First-principles data

crystal  case  method  remark  Fermi contact term for ⁶⁹Ga [MHz]  Ga-69 dipolar hyperfine constant A_dip (A∥ = A_iso + 2A_dip) [MHz]
GaN  Fe_Ga–S_N pair, charge +1, spin 5/2, about C3v symmetry, nucleus: Ga with 4 N at 1.94 to 1.96 Å, 3.23 Å from the atom with the most spin, mean of 6 alike  HSE06  the isotropic part lacks core polarization  7.40  1.14